{"formula": "monoclinic AgGe2As3", "sg": "Cc", "case": "Si_As (site 1 of 3), 1 out of 18", "xc": "HSE06", "calculated HOMO-LUMO gap [eV]": 0.000}
{"formula": "SnSi6", "sg": "C2/m", "case": "neutral Si vacancy (site 5 of 6), 42-atom cell", "xc": "AM05", "calculated HOMO-LUMO gap [eV]": 0.000}
{"formula": "orthorhombic ordered Sn0.25Si0.25Ge0.5", "sg": "Pmc21", "case": "Nb_Sn (site 2 of 2), 1 out of 8", "xc": "HSE06", "calculated HOMO-LUMO gap [eV]": 0.102, "total magnetization of the cell [μB]": 1, "largest local spin magnetic moment μ_spin [μB]": 0.909}
{"formula": "V2WMoTe8", "sg": "P3m1", "case": "neutral Mo vacancy, 48-atom cell", "xc": "vdW-DF-cx", "remark": "doubtful: the moment doesn't fit the electron count, so bands are partly filled on this k-mesh", "calculated HOMO-LUMO gap [eV]": 0.000}
{"formula": "rhombohedral ordered Sc0.625Al0.375N", "sg": "R-3m", "case": "As_N (site 3 of 4), dopant: As, 12.5%", "xc": "HSE06", "calculated HOMO-LUMO gap [eV]": 0.000}
{"formula": "monoclinic Pb4Sn3Se2Te5", "sg": "Cm", "case": "neutral V_Te (site 5 of 5), simulation box of 42 atoms", "xc": "optB88-vdW", "calculated HOMO-LUMO gap [eV]": 0.056}
{"formula": "SrAg2S2", "sg": "I41/amd", "case": "neutral Sr vacancy, 30-atom cell", "xc": "DD-r2SCANH", "remark": "doubtful: the k-mesh, or the interpolation on it, may be too coarse", "calculated HOMO-LUMO gap [eV]": 0.408}
{"formula": "orthorhombic PdSe2", "sg": "Pbca", "case": "Ir_Pd, 1 out of 8", "xc": "HSE06", "calculated HOMO-LUMO gap [eV]": 0.000}
{"formula": "monoclinic ordered Sn0.4Ge0.2Si0.4", "sg": "C2/m", "case": "Ga_Ge, 1 out of 6", "xc": "optB86b-vdW", "calculated HOMO-LUMO gap [eV]": 0.000}
{"formula": "monoclinic K2ScInO4", "sg": "P2/m", "case": "P_O (next to 2 In and 1 Sc), 1 out of 16", "xc": "r2SCAN0", "calculated HOMO-LUMO gap [eV]": 2.567, "total magnetization of the cell [μB]": 1, "largest local spin magnetic moment μ_spin [μB]": 0.359}
{"formula": "tetragonal MoGa3", "sg": "P42/mnm", "case": "neutral H_i, simulation box of 32 atoms", "xc": "OFR2", "calculated HOMO-LUMO gap [eV]": 0.000}
{"formula": "orthorhombic ZrAuGa", "sg": "Pnma", "case": "Pb_Ga, 1 out of 8", "xc": "r2SCAN+rVV10", "calculated HOMO-LUMO gap [eV]": 0.000}
{"formula": "SnGe4S4Te", "sg": "Cm", "case": "neutral S vacancy (site 1 of 4), 30-atom cell", "xc": "HSE06", "calculated HOMO-LUMO gap [eV]": 0.000}
{"formula": "hexagonal MoSeTe", "sg": "P63mc", "case": "neutral V_Mo, simulation box of 24 atoms", "xc": "rev-vdW-DF2", "calculated HOMO-LUMO gap [eV]": 0.000}
{"formula": "monoclinic Al6PAs3Sb2", "sg": "Pm", "case": "neutral V_As (site 2 of 3), simulation box of 24 atoms", "xc": "r2SCANh", "remark": "doubtful: a missing or small moment may come from starting with too little spin, or none", "calculated HOMO-LUMO gap [eV]": 0.000, "total magnetization of the cell [μB]": 0.000, "largest local spin magnetic moment μ_spin [μB]": 0.000}
{"formula": "trigonal SrRu2O6", "sg": "P-31m", "xc": "M08-HX", "calculated HOMO-LUMO gap [eV]": 2.477}
{"formula": "triclinic Bi5SbSe2Te7", "sg": "P1", "xc": "rVV10", "calculated HOMO-LUMO gap [eV]": 0.066}
{"formula": "rhombohedral Al6C3N2", "sg": "R-3m", "case": "S_C (6-fold site), 1 out of 12", "xc": "HSE06", "calculated HOMO-LUMO gap [eV]": 0.092, "largest local spin magnetic moment μ_spin [μB]": 0.000}
{"formula": "tetragonal ordered HgS0.5Te0.5", "sg": "I-42d", "xc": "TASK", "calculated HOMO-LUMO gap [eV]": 0.000}
{"formula": "In5Al3As4Sb4", "sg": "R3m", "case": "neutral O interstitial, 48-atom cell", "xc": "vdW-DF-cx", "calculated HOMO-LUMO gap [eV]": 0.018}
{"formula": "triclinic Ga7P2As3Sb2", "sg": "P1", "case": "Be_Ga (site 7 of 7), 1 out of 14", "xc": "PBEsol+D3(BJ)", "calculated HOMO-LUMO gap [eV]": 0.000}
{"formula": "orthorhombic ordered In0.25Ga0.75As0.25Sb0.75", "sg": "Pmm2", "case": "neutral V_As, simulation box of 32 atoms", "xc": "SG4", "calculated HOMO-LUMO gap [eV]": 0.000}
{"formula": "Ga2SeTe2", "sg": "Cc", "case": "As substituting for Se, 1 in 6", "xc": "LDA", "calculated HOMO-LUMO gap [eV]": 0.032}
{"formula": "orthorhombic GeSi2", "sg": "Amm2", "xc": "SOGGA", "calculated HOMO-LUMO gap [eV]": 0.192}
{"formula": "tetragonal Ga2S2Te", "sg": "I41md", "case": "Re_Ga, 1 out of 16", "xc": "v2-sregTM", "calculated HOMO-LUMO gap [eV]": 0.678}
{"formula": "tetragonal ordered GaAs0.25Sb0.75", "sg": "P-4m2", "case": "neutral As_i, simulation box of 32 atoms", "xc": "PBEsol", "calculated HOMO-LUMO gap [eV]": 0.000}
{"formula": "orthorhombic CdP2", "sg": "Pna21", "case": "Co_P (site 2 of 2), 1 out of 16", "xc": "LDA", "calculated HOMO-LUMO gap [eV]": 0.153}
{"formula": "tetragonal BaCuSi2O6", "sg": "I4/mmm", "xc": "r2SCAN50", "calculated HOMO-LUMO gap [eV]": 8.487, "largest local spin magnetic moment μ_spin [μB]": 0.824}
{"formula": "CdO", "sg": "Pmmn", "case": "neutral Cd vacancy (site 1 of 2), 24-atom cell", "xc": "PBEsol", "calculated HOMO-LUMO gap [eV]": 0.000}
{"formula": "laitakarite (Bi4Se3)", "sg": "R-3m", "case": "Rh substituting for Bi (6-fold site), 1 in 16", "xc": "PBEsol", "calculated HOMO-LUMO gap [eV]": 0.000}
{"formula": "MoSn2O6", "sg": "P42/mnm", "xc": "HSE12s", "calculated HOMO-LUMO gap [eV]": 2.030, "largest local spin magnetic moment μ_spin [μB]": 1.292}
{"formula": "triclinic ScBiS2", "sg": "P1", "case": "neutral H_i, simulation box of 32 atoms", "xc": "HSE06", "remark": "doubtful: the cell isn't fully relaxed", "calculated HOMO-LUMO gap [eV]": 0.000}